| Compound | Space group | System | Method | Remark | Result |
|---|---|---|---|---|---|
| TaTi4W5 | P4/mmm | - | PBEsol | - | average DOS within approximately ±0.2 eV of the Fermi level 1.422 states/eV per atom; Voigt–Reuss–Hill shear modulus 50.39 GPa; Hill-averaged Young's modulus 140.2 GPa; elastic constant C11 278.8 GPa; elastic constant C12 174.5 GPa; elastic constant C13 183.9 GPa |
| Ba6AlSbAs | P-6, #174 | - | PBEsol | - | E_form -0.63 eV/atom |
| TiCrPd4 | C2/m, #12 | - | r2SCAN+SOC | not the ground state | average DOS within approximately ±0.2 eV of the Fermi level 0.647 states/eV per atom; largest local magnetic moment (spin contribution) 3.325 μ_B; highest atom-resolved orbital moment m_L in absolute value 0.006 μ_B |
| C10H8Cl2CuI2N2 | P-1 | +1% uniaxial strain along [100] | r2SCAN-L | - | largest local magnetic moment (spin contribution) 0.539 μ_B |
| Ta3Pd2 | I4/mmm, #139 | - | PET-OMAD-S (machine-learned potential) | - | compression modulus 199 GPa |
| GdNbO4 | I41/a | +1.2% biaxial strain in the (001) plane | PBEsol | - | volume per atom 12.7 A^3/atom |
| Sb4S3Se2Te | P3m1 | +1.5% uniaxial strain along [1-100] | GW (G0W0 from HSE06) | - | calculated smallest valence-to-conduction band gap at the same k-point 0.811 eV |
| Nb4Ta3Mo2 | P-3m1, #164 | at 8 GPa | HSEsol+SOC | doubtful | average DOS within approximately ±0.2 eV of the Fermi level 0.786 states/eV per atom |
| SrBa2Te3 | P-3m1, #164 | - | PET-OMat-S (machine-learned potential) | - | volume per atom 42.3 A^3/atom |
| CuTiO3 | P-1 | - | PBEsol | doubtful: the gap is so narrow that the bands may be inverted | electron effective mass 2.26 m_e |
| Y6C2N | C2/m, #12 | +3% biaxial strain in the (010) plane | r2SCAN | - | unit-cell parameter a 16.35 Å; b-axis length 3.545 Å; unit-cell edge length c 7.529 Å; crystallographic density D_x 4.503 g cm⁻³; average nearest-neighbor distance 2.470 Å; shortest Y–neighbor distance in the first coordination shell 2.459 Å |
| OsTlBr6 | R-3m, #166 | +1.5% uniaxial strain along [11-20], other dimensions held | r2SCAN | - | reciprocal of the direction-averaged inverse hole effective mass 1.466 m_e; largest local magnetic moment (spin contribution) 1.996 μ_B |
| AuGaSTe | Cc, #9 | - | HSE06 | - | crystallographic density D_x 6.579 g cm⁻³; average nearest-neighbor distance 2.384 Å; unit-cell parameter a 9.049 Å; b-axis length 9.235 Å; unit-cell edge length c 6.720 Å; ∠(a, c) of the conventional cell 130.0 ° |
| TiMo3 | Immm, #71 | - | HSE06 | - | calculated energy band gap 0.00 eV |
| Ti4CoNi3Ge4 | I-42m, #121 | - | PET-OMat-S (machine-learned potential) | - | lowest optical phonon frequency at Γ (imaginary shown as negative) 110.8 cm-1 |
| TaCoAgAl | F-43m | - | r2SCAN | - | volume per atom 14.8 A^3/atom |
| In4AlPAs4 | Cm, #8 | - | r2SCAN | - | E_form -0.43 eV/atom |
| RhPt8 | I4/mmm, #139 | -1.5% uniaxial strain along [001] | HSE06 | - | average DOS within approximately ±0.2 eV of the Fermi level 1.402 states/eV per atom; elastic strain energy 0.720 meV per atom; stress along the uniaxial loading direction (positive for tension) -1.265 GPa |
| TaSn2Pt2Se10 | P-3m1, #164 | +1.6% uniaxial strain along [1-100] | SCAN+rVV10 | - | calculated energy band gap 0.00 eV |
| LiAgSc2Se4 | I-4, #82 | - | HISS | - | volume per atom 27.0 A^3/atom |
| Sc3Au4 | I4/mmm | on the lattice of Sc3Cu4 | MACE-MPA-0 (machine-learned potential) | - | Voigt–Reuss–Hill shear modulus 69.72 GPa; Hill-averaged Young's modulus 190.6 GPa; elastic constant C11 283.3 GPa; elastic constant C12 226.4 GPa; elastic constant C13 208.3 GPa; elastic constant C33 288.5 GPa |
| Tl3Bi | P63/mmc, #194 | - | PBEsol | - | calculated energy band gap 0.00 eV |
| BaCaMnO4 | I4mm, #107 | - | vdW-DF | doubtful | electron effective mass 0.41 m_e |
| MgLa3N | Pmmm | -3% biaxial strain in the (010) plane, other dimensions held | r2SCAN | - | calculated energy band gap 0.00 eV |